Calculated properties

At the PBEsol level, a (110)-cut slab of NbRu2Ti (around 9 angstroms thick, outermost ruthenium swapped out for iridium) shows a workfunction of 4.40 eV.

At the PBEsol level, the (101) Co2Ge2Nd surface (space group No. 139) (slab thickness = 7.3 Å) (remark: not the ground state) shows a workfunction of 4.51 eV.